First-principles data

## Si3Ge (P-4m2) with Bi on 12.5% of the Ge sites (1.5×10²¹ cm⁻³), ordered alloy, periodic array of neutral dopants, at the undoped r2SCAN lattice, no spin-orbit coupling
LAK on r2SCAN geometries results
remark: not checked against measurements
rms electron–defect scattering matrix element of the dopant multiplied by supercell volume Ω, for q = 1.14 Å⁻¹ at 0.20 eV from the conduction band edge: 120 eV Å³

## InGaZnO₄ (R3m) containing 3.1×10²¹ cm⁻³ of Sn_In defects (25% of In sites), non-SOC calculation, crystal with distinct Ga and Zn layers, ordered array of charge-neutral dopants, undoped lattice constants from r2SCAN
r²SCAN results
remark: not checked against measurements
rms electron–defect scattering matrix element of the dopant multiplied by supercell volume Ω, for q = 1.12 Å⁻¹ at 2.69 eV from the conduction band edge: 32 eV Å³

## InGaZnO₄ (R3m) containing 3.1×10²¹ cm⁻³ of Ca_Zn defects (25% of Zn sites), non-SOC calculation, crystal with distinct Ga and Zn layers, ordered array of charge-neutral dopants, undoped lattice constants from r2SCAN
LAK on r2SCAN geometries results
remark: not checked against measurements
rms electron–defect scattering matrix element of the dopant multiplied by supercell volume Ω, for q = 1.12 Å⁻¹ at 2.69 eV from the conduction band edge: 29 eV Å³

## Hf-doped β-Ga₂O₃ (C2/m, 8.33% of Ga sites substituted, 3.2×10²¹ cm⁻³), charge-neutral periodic doping, site bonded to 6 oxygen atoms, cell fixed to the undoped r2SCAN lattice, no spin-orbit interaction
TASK on r2SCAN geometries results
remark: not checked against measurements
rms electron–defect scattering matrix element of the dopant multiplied by supercell volume Ω, for q = 0.87 Å⁻¹ at 1.74 eV from the conduction band edge: 22 eV Å³

## InGaZnO4 (R3m) with Lu on 25% of the Zn sites (3.1×10²¹ cm⁻³), crystal with Ga and Zn in separate layers, periodic array of neutral dopants, at the undoped r2SCAN lattice, no spin-orbit coupling
TASK on r2SCAN geometries results
remark: not checked against measurements
rms electron–defect scattering matrix element of the dopant multiplied by supercell volume Ω, for q = 1.12 Å⁻¹ at 2.69 eV from the conduction band edge: 23 eV Å³

## P42/mnm phase of SnO₂ containing 1.7×10²¹ antimony atoms per cm³ in place of 6.25% of its tin atoms, periodic dopants in charge state q = 0, undoped lattice parameters from r2SCAN, w/o SOC
r²SCAN results
remark: not checked against measurements
rms electron–defect scattering matrix element of the dopant multiplied by supercell volume Ω, for q = 0.82 Å⁻¹ at 1.90 eV from the conduction band edge: 92 eV Å³

## β-phase Ga₂O₃ (C2/m) doped on Ga sites to Si/(Si + Ga) = 1.67 at.% (6.3×10²⁰ Si atoms/cm³), charge-neutral periodic doping, site bonded to 4 oxygen atoms, cell fixed to the undoped r2SCAN lattice, no spin-orbit interaction
r²SCAN results
remark: not checked against measurements
rms electron–defect scattering matrix element of the dopant multiplied by supercell volume Ω, for q = 0.56 Å⁻¹ at 0.92 eV from the conduction band edge: 26 eV Å³

## 3C-SiC:N (F-43m, [N] = 1.8×10²¹ cm⁻³, 3.7% of C sites), periodic dopants in charge state q = 0, undoped lattice parameters from r2SCAN, w/o SOC
TASK on r2SCAN geometries results
remark: not checked against measurements
rms electron–defect scattering matrix element of the dopant multiplied by supercell volume Ω, for q = 0.96 Å⁻¹ at 0.89 eV from the conduction band edge: 30 eV Å³